Calculated properties

| Compound | Case | Functional | Remark | Overall barrier (largest rise from any state to a later one, desorption included) [eV] |
|---|---|---|---|---|
| fluorinated α-Al2O3(0001), with 15.3 F per nm² | ligand transfer F* + TiCl4 → Cl* + TiFCl3, which hands Cl to a top Al atom (originally bonded to 3 O and 3 F; already with 2 Cl in place of as many F), 1.37 nm² cell | r2SCAN+rVV10 | this method missed its lab check on barriers; a higher saddle may lie on the way; a lower path may exist; a surface atom is also pulled from its site; the product has a lower form; the saddle may be that of another motion | 2.70 |